PBEsol on rescaled r2SCAN geometries predicts that a free-standing 1.65 nm diameter [100] nanowire of WSi2 (I4/mmm) (51 atoms per repeat, as W17Si34, 300 K, current along the wire) (remark: not checked against measurements; functionals differ widely on its moments; the k-mesh may miscount a channel) has a ballistic conductance at -0.2 eV relative to the Fermi level of 10.7 G₀, a ballistic conductance at -0.1 eV relative to the Fermi level of 11.3 G₀, a ballistic conductance at +0.1 eV relative to the Fermi level of 6.32 G₀ and a ballistic conductance at +0.2 eV relative to the Fermi level of 7.37 G₀. PBEsol on rescaled r2SCAN geometries predicts that a free-standing 0.48 nm diameter [110] nanowire of Au (Fm-3m) (3 atoms per repeat, 300 K, current along the wire) (remark: not checked against measurements) has a ballistic Landauer conductance of 3.00 G₀, a specific ballistic conductance G_b/A of 1.32 ×10¹⁵ S/m², a ballistic conductance per unit area relative to bulk of 1.43 and a σ/σ_bulk (same constant τ) of 1.20. DFT-r2SCAN predicts that a free-standing 1.49 nm diameter [111] nanowire of NiAl (Pm-3m) (74 atoms per repeat, as Al37Ni37, 300 K, current along the wire) (remark: not checked against measurements) has a ballistic Landauer conductance of 20.2 G₀, a specific ballistic conductance G_b/A of 0.894 ×10¹⁵ S/m², a ballistic conductance per unit area relative to bulk of 0.827 and a σ/σ_bulk (same constant τ) of 0.544. RPBE on rescaled r2SCAN geometries predicts that a free-standing 1.84 nm diameter [100] nanowire of RhAl (Pm-3m) (60 atoms per repeat, as Al30Rh30, 300 K, current along the wire) (remark: not checked against measurements) has a ballistic Landauer conductance of 14.6 G₀, a specific ballistic conductance G_b/A of 0.414 ×10¹⁵ S/m², a ballistic conductance per unit area relative to bulk of 0.864 and a σ/σ_bulk (same constant τ) of 0.776. RPBE on rescaled r2SCAN geometries gives a free-standing 0.48 nm diameter [110] nanowire of Ag (Fm-3m) (3 atoms per repeat, 300 K, current along the wire) (remark: not checked against measurements) a ballistic conductance at -0.2 eV relative to the Fermi level of 2.76 G₀, a ballistic conductance at -0.1 eV relative to the Fermi level of 2.99 G₀, a ballistic conductance at +0.1 eV relative to the Fermi level of 3.00 G₀ and a ballistic conductance at +0.2 eV relative to the Fermi level of 3.00 G₀. PBEsol on rescaled r2SCAN geometries predicts that a free-standing 0.58 nm diameter [110] nanowire of MoSi2 (I4/mmm) (9 atoms per repeat, as Mo3Si6, 300 K, current along the wire) (remark: not checked against measurements; partly reconstructed from the ideal cut; gapped, so only thermal carriers conduct and the value is very unsure) has a ballistic Landauer conductance of 0.0605 G₀, a specific ballistic conductance G_b/A of 0.0177 ×10¹⁵ S/m², a ballistic conductance per unit area relative to bulk of 0.146 and a σ/σ_bulk (same constant τ) of 0.0552. PBEsol + non-self-consistent spin-orbit coupling on rescaled r2SCAN geometries gives a free-standing 1.33 nm diameter [111] nanowire of IrAl (Pm-3m) (54 atoms per repeat, as Al27Ir27, 300 K, current along the wire) (remark: not checked against measurements; functionals differ widely on its moments; its moments gain little, and may vanish with more k-points; the k-mesh may miscount a channel) a ballistic Landauer conductance of 5.09 G₀, a specific ballistic conductance G_b/A of 0.283 ×10¹⁵ S/m², a ballistic conductance per unit area relative to bulk of 0.911 and a σ/σ_bulk (same constant τ) of 0.281. DFT-r2SCAN gives a free-standing 0.98 nm diameter [110] nanowire of RuAl (Pm-3m) (24 atoms per repeat, as Al12Ru12, 300 K, current along the wire) (remark: not checked against measurements; magnetic here, unlike the bulk, perhaps spuriously) a ballistic conductance at -0.2 eV relative to the Fermi level of 4.95 G₀, a ballistic conductance at -0.1 eV relative to the Fermi level of 6.57 G₀, a ballistic conductance at +0.1 eV relative to the Fermi level of 7.09 G₀ and a ballistic conductance at +0.2 eV relative to the Fermi level of 8.13 G₀. RPBE on rescaled r2SCAN geometries predicts that a free-standing 0.63 nm diameter [001] nanowire of TiAl (P4/mmm) (indices of the four-atom cell, 8 atoms per repeat, as Al4Ti4, 300 K, current along the wire) (remark: not checked against measurements) has a ballistic Landauer conductance of 2.62 G₀, a specific ballistic conductance G_b/A of 0.628 ×10¹⁵ S/m², a ballistic conductance per unit area relative to bulk of 0.877, a σ/σ_bulk (same constant τ) of 0.867 and a majority-spin fraction of the ballistic conductance of 57 %. RPBE on rescaled r2SCAN geometries predicts that a free-standing 1.71 nm diameter [110] nanowire of Mo (Im-3m) (65 atoms per repeat, 300 K, current along the wire) (remark: not checked against measurements; the k-mesh may miscount a channel) has a ballistic conductance at -0.2 eV relative to the Fermi level of 12.0 G₀, a ballistic conductance at -0.1 eV relative to the Fermi level of 15.7 G₀, a ballistic conductance at +0.1 eV relative to the Fermi level of 15.2 G₀ and a ballistic conductance at +0.2 eV relative to the Fermi level of 15.3 G₀. RPBE on rescaled r2SCAN geometries gives a free-standing 0.62 nm diameter [001] nanowire of RhSi (Pnma) (14 atoms per repeat, as Rh7Si7, 300 K, current along the wire) (remark: not checked against measurements) a ballistic Landauer conductance of 1.03 G₀, a specific ballistic conductance G_b/A of 0.260 ×10¹⁵ S/m², a ballistic conductance per unit area relative to bulk of 1.14 and a σ/σ_bulk (same constant τ) of 1.59. RPBE on rescaled r2SCAN geometries gives a free-standing 0.99 nm diameter [100] nanowire of NbP (I41md) (16 atoms per repeat, as Nb8P8, 300 K, current along the wire) (remark: not checked against measurements; another spin state competes) a ballistic conductance at -0.2 eV relative to the Fermi level of 3.18 G₀, a ballistic conductance at -0.1 eV relative to the Fermi level of 3.37 G₀, a ballistic conductance at +0.1 eV relative to the Fermi level of 3.76 G₀ and a ballistic conductance at +0.2 eV relative to the Fermi level of 5.25 G₀. PBEsol on rescaled r2SCAN geometries predicts that a free-standing 0.86 nm diameter [111] nanowire of W (Im-3m) (10 atoms per repeat, 300 K, current along the wire) (remark: not checked against measurements) has a ballistic conductance at -0.2 eV relative to the Fermi level of 9.39 G₀, a ballistic conductance at -0.1 eV relative to the Fermi level of 9.91 G₀, a ballistic conductance at +0.1 eV relative to the Fermi level of 12.8 G₀ and a ballistic conductance at +0.2 eV relative to the Fermi level of 12.9 G₀. RPBE on rescaled r2SCAN geometries gives a free-standing 1.2 nm diameter [100] nanowire of PtAl (P213) (38 atoms per repeat, as Al19Pt19, 300 K, current along the wire) (remark: not checked against measurements) a ballistic Landauer conductance of 3.20 G₀, a specific ballistic conductance G_b/A of 0.214 ×10¹⁵ S/m², a ballistic conductance per unit area relative to bulk of 0.923 and a σ/σ_bulk (same constant τ) of 0.387. DFT-r2SCAN predicts that a free-standing 0.8 nm diameter [110] nanowire of TaAs (I41md) (14 atoms per repeat, as Ta7As7, 300 K, current along the wire) (remark: not checked against measurements; partly reconstructed from the ideal cut) has a ballistic conductance at -0.2 eV relative to the Fermi level of 1.57 G₀, a ballistic conductance at -0.1 eV relative to the Fermi level of 1.17 G₀, a ballistic conductance at +0.1 eV relative to the Fermi level of 2.28 G₀ and a ballistic conductance at +0.2 eV relative to the Fermi level of 2.85 G₀. PBEsol on rescaled r2SCAN geometries gives a free-standing 0.83 nm diameter [001] nanowire of CuAl2 (I4/mcm) (18 atoms per repeat, as Al12Cu6, 300 K, current along the wire) (remark: not checked against measurements) a ballistic conductance at -0.2 eV relative to the Fermi level of 3.94 G₀, a ballistic conductance at -0.1 eV relative to the Fermi level of 4.31 G₀, a ballistic conductance at +0.1 eV relative to the Fermi level of 2.11 G₀ and a ballistic conductance at +0.2 eV relative to the Fermi level of 2.10 G₀. RPBE on rescaled r2SCAN geometries gives a free-standing 0.56 nm diameter [0001] nanowire of Pd2Si (P-62m) (6 atoms per repeat, as Pd4Si2, 300 K, current along the wire) (remark: not checked against measurements; partly reconstructed from the ideal cut) a ballistic conductance at -0.2 eV relative to the Fermi level of 3.93 G₀, a ballistic conductance at -0.1 eV relative to the Fermi level of 4.00 G₀, a ballistic conductance at +0.1 eV relative to the Fermi level of 4.96 G₀ and a ballistic conductance at +0.2 eV relative to the Fermi level of 5.02 G₀. RPBE on rescaled r2SCAN geometries gives a free-standing 0.62 nm diameter [2-1-10] nanowire of Ru (P63/mmc) (6 atoms per repeat, 300 K, current along the wire) (remark: not checked against measurements; functionals differ widely on its moments) a ballistic Landauer conductance of 4.99 G₀, a specific ballistic conductance G_b/A of 1.26 ×10¹⁵ S/m², a ballistic conductance per unit area relative to bulk of 0.880, a σ/σ_bulk (same constant τ) of 0.386 and a majority-spin fraction of the ballistic conductance of 39 %. DFT-r2SCAN gives a free-standing 0.65 nm diameter [100] nanowire of CoSi (P213) (14 atoms per repeat, as Co7Si7, 300 K, current along the wire) (remark: not checked against measurements; partly reconstructed from the ideal cut; magnetic here, unlike the bulk, perhaps spuriously; very sensitive to the Fermi level) a ballistic Landauer conductance of 1.55 G₀, a specific ballistic conductance G_b/A of 0.358 ×10¹⁵ S/m², a ballistic conductance per unit area relative to bulk of 5.44, a σ/σ_bulk (same constant τ) of 9.90 and a majority-spin fraction of the ballistic conductance of 35 %. RPBE on rescaled r2SCAN geometries predicts that a free-standing 1.04 nm diameter [100] nanowire of CoSi2 (Fm-3m) (36 atoms per repeat, as Co12Si24, 300 K, current along the wire) (remark: not checked against measurements) has a ballistic conductance at -0.2 eV relative to the Fermi level of 3.11 G₀, a ballistic conductance at -0.1 eV relative to the Fermi level of 3.56 G₀, a ballistic conductance at +0.1 eV relative to the Fermi level of 3.16 G₀ and a ballistic conductance at +0.2 eV relative to the Fermi level of 5.12 G₀. DFT-r2SCAN gives a free-standing 0.44 nm diameter [0001] nanowire of TaN (P-6m2) (4 atoms per repeat, as Ta2N2, 300 K, current along the wire) (remark: not checked against measurements; magnetic here, unlike the bulk, perhaps spuriously) a ballistic conductance at -0.2 eV relative to the Fermi level of 1.23 G₀, a ballistic conductance at -0.1 eV relative to the Fermi level of 1.49 G₀, a ballistic conductance at +0.1 eV relative to the Fermi level of 2.09 G₀ and a ballistic conductance at +0.2 eV relative to the Fermi level of 1.80 G₀. RPBE on rescaled r2SCAN geometries gives a free-standing 0.46 nm diameter [10-10] nanowire of WC (P-6m2) (8 atoms per repeat, as W4C4, 300 K, current along the wire) (remark: not checked against measurements; partly reconstructed from the ideal cut) a ballistic conductance at -0.2 eV relative to the Fermi level of 0.606 G₀, a ballistic conductance at -0.1 eV relative to the Fermi level of 0.0175 G₀, a ballistic conductance at +0.1 eV relative to the Fermi level of 0.0234 G₀ and a ballistic conductance at +0.2 eV relative to the Fermi level of 0.534 G₀. RPBE on rescaled r2SCAN geometries gives a free-standing 0.63 nm diameter [10-10] nanowire of MoP (P-6m2) (12 atoms per repeat, as Mo6P6, 300 K, current along the wire) (remark: not checked against measurements; partly reconstructed from the ideal cut) a ballistic conductance at -0.2 eV relative to the Fermi level of 1.99 G₀, a ballistic conductance at -0.1 eV relative to the Fermi level of 2.00 G₀, a ballistic conductance at +0.1 eV relative to the Fermi level of 1.52 G₀ and a ballistic conductance at +0.2 eV relative to the Fermi level of 0.807 G₀. RPBE on rescaled PBEsol geometries gives a free-standing 1.06 nm diameter [111] nanowire of CoAl (Pm-3m) (38 atoms per repeat, as Al19Co19, 300 K, current along the wire) (remark: not checked against measurements) a ballistic conductance at -0.2 eV relative to the Fermi level of 8.36 G₀, a ballistic conductance at -0.1 eV relative to the Fermi level of 6.52 G₀, a ballistic conductance at +0.1 eV relative to the Fermi level of 5.48 G₀ and a ballistic conductance at +0.2 eV relative to the Fermi level of 6.73 G₀. PBEsol on rescaled r2SCAN geometries predicts that a free-standing 0.62 nm diameter [111] nanowire of ZrN (Fm-3m) (20 atoms per repeat, as Zr10N10, 300 K, current along the wire) (remark: not checked against measurements) has a ballistic conductance at -0.2 eV relative to the Fermi level of 0.575 G₀, a ballistic conductance at -0.1 eV relative to the Fermi level of 0.967 G₀, a ballistic conductance at +0.1 eV relative to the Fermi level of 1.35 G₀ and a ballistic conductance at +0.2 eV relative to the Fermi level of 1.44 G₀. RPBE on rescaled r2SCAN geometries predicts that a free-standing 1.35 nm diameter [100] nanowire of Cu (Fm-3m) (45 atoms per repeat, 300 K, current along the wire) (remark: not checked against measurements) has a ballistic Landauer conductance of 18.2 G₀, a specific ballistic conductance G_b/A of 0.930 ×10¹⁵ S/m², a ballistic conductance per unit area relative to bulk of 0.885 and a σ/σ_bulk (same constant τ) of 0.748. RPBE on rescaled r2SCAN geometries gives a free-standing 0.86 nm diameter [100] nanowire of NiSi2 (Fm-3m) (24 atoms per repeat, as Ni8Si16, 300 K, current along the wire) (remark: not checked against measurements; run without spin, though it may be magnetic) a ballistic conductance at -0.2 eV relative to the Fermi level of 4.14 G₀, a ballistic conductance at -0.1 eV relative to the Fermi level of 5.28 G₀, a ballistic conductance at +0.1 eV relative to the Fermi level of 7.10 G₀ and a ballistic conductance at +0.2 eV relative to the Fermi level of 6.43 G₀. PBEsol on rescaled r2SCAN geometries gives a free-standing 0.81 nm diameter [100] nanowire of RuSi (Pm-3m) (12 atoms per repeat, as Ru6Si6, 300 K, current along the wire) (remark: not checked against measurements; functionals differ widely on its moments; its moments gain little, and may vanish with more k-points) a ballistic conductance at -0.2 eV relative to the Fermi level of 5.30 G₀, a ballistic conductance at -0.1 eV relative to the Fermi level of 6.90 G₀, a ballistic conductance at +0.1 eV relative to the Fermi level of 5.22 G₀ and a ballistic conductance at +0.2 eV relative to the Fermi level of 5.09 G₀. DFT-PBEsol predicts that a free-standing 0.73 nm diameter [111] nanowire of Pt (Fm-3m) (19 atoms per repeat, 300 K, current along the wire) (remark: not checked against measurements) has a ballistic Landauer conductance of 6.55 G₀, a specific ballistic conductance G_b/A of 1.21 ×10¹⁵ S/m², a ballistic conductance per unit area relative to bulk of 0.572, a σ/σ_bulk (same constant τ) of 0.407 and a majority-spin fraction of the ballistic conductance of 55 %. PBEsol on rescaled r2SCAN geometries gives a free-standing 0.42 nm diameter [111] nanowire of Mo3Al (Pm-3n) (8 atoms per repeat, as Al2Mo6, 300 K, current along the wire) (remark: not checked against measurements; partly reconstructed from the ideal cut; functionals differ widely on its moments; its moments gain little, and may vanish with more k-points; very sensitive to the Fermi level) a ballistic conductance at -0.2 eV relative to the Fermi level of 1.02 G₀, a ballistic conductance at -0.1 eV relative to the Fermi level of 0.960 G₀, a ballistic conductance at +0.1 eV relative to the Fermi level of 0.850 G₀ and a ballistic conductance at +0.2 eV relative to the Fermi level of 1.09 G₀. RPBE on rescaled r2SCAN geometries gives a free-standing 0.96 nm diameter [100] nanowire of TiN (Fm-3m) (32 atoms per repeat, as Ti16N16, 300 K, current along the wire) (remark: not checked against measurements; its moments gain little, and may vanish with more k-points) a ballistic Landauer conductance of 9.66 G₀, a specific ballistic conductance G_b/A of 1.02 ×10¹⁵ S/m², a ballistic conductance per unit area relative to bulk of 0.932, a σ/σ_bulk (same constant τ) of 0.702 and a majority-spin fraction of the ballistic conductance of 49 %. PBEsol on rescaled r2SCAN geometries gives a free-standing 1.32 nm diameter [100] nanowire of Nb (Im-3m) (25 atoms per repeat, 300 K, current along the wire) (remark: not checked against measurements; functionals differ widely on its moments; the k-mesh may miscount a channel) a ballistic Landauer conductance of 31.5 G₀, a specific ballistic conductance G_b/A of 1.81 ×10¹⁵ S/m², a ballistic conductance per unit area relative to bulk of 0.915 and a σ/σ_bulk (same constant τ) of 0.693.